DFT results

At the r2SCAN+rVV10 level, the reaction Si-N + NH3 → Si-NH2 + H-N of one molecule with one Si-N bond in amorphous silicon nitride with excess silicon and 13 at.% incorporated H (SiN:H, simulated as Si52N56H16) (at one 1.71 Å bond picked as typical, with the attacked Si bonded to 1 H and 3 N, and the leaving N to 3 Si at angles of 115° and 118° to the bond, with the molecule beside it, before it reacts) (remark: the glass is a bond-switching model; other bonds change too) shows a Bader charge on the attacked Si atom of 3.00 e, a Bader effective charge of the departing N atom of -2.34 e, an AIM charge on the nitrogen atom from the reactant molecule of -1.35 e and a QTAIM charge of the transferred H atom of 0.44 e.

According to PBE0-D3(BJ)//ωB97X-D3(BJ), the gas-phase DI channel e⁻ + FeBr2(CO) → 2e⁻ + FeBr(CO)⁺ + Br (remark: not checked against measurements) has an Eth (thermochemical, 0 K) of 11.11 eV.